PET-OMat-S (machine-learned potential) run on ZrCu3S4 in P-43m finished: lowest optical phonon at the zone centre (negative if imaginary) = 71.86 cm⁻¹
r2SCAN+D3(BJ) run on trigonal ordered BiSI₀.₅Cl₀.₅ in P3m1, no. 156 finished: mean electron mass = 0.52 electron masses